[PET-OMat-S (machine-learned potential)] tetragonal GaAl2BN4 (I-4): elastic constant C44 = 192.2 GPa, Poisson's ratio (Hill average) = 0.224, Vickers hardness (empirical estimate) = 22.04 GPa, longitudinal speed of sound in a polycrystal = 9.973 km/s, transverse speed of sound in a polycrystal = 5.947 km/s, elastic Debye temperature = 922.7 K
[PET-OMat-S (machine-learned potential)] OsGaIn (I4mm): elastic constant C44 = 89.80 GPa, Poisson's ratio (Hill average) = 0.267, longitudinal speed of sound in a polycrystal = 4.258 km/s, transverse speed of sound in a polycrystal = 2.403 km/s, elastic Debye temperature = 310.1 K